Q: What does r²SCAN give for Na2NpHfN4 in No. 10?
A: The incompressibility is 114 GPa.

Task: estimate the r²SCAN result for NiCuZn4 in No. 12.
Answer: incompressibility 129 GPa

Q: What does r²SCAN give for Ba2AgSn6 in No. 164?
A: The incompressibility is 39 GPa.

Task: estimate the r²SCAN result for Cu5Si2S7 in No. 9.
Answer: incompressibility 87 GPa

Q: What does r2SCAN+rVV10 give for C8H6N6O5 in No. 2?
A: The incompressibility is 14 GPa.

Task: estimate the r²SCAN result for TaNb2Mo3 in No. 123.
Answer: incompressibility 231 GPa

Q: What does r²SCAN give for FeNi3 in No. 44?
A: The incompressibility is 206 GPa.

Task: estimate the r²SCAN result for Ti3NbB4 in Pm.
Answer: incompressibility 229 GPa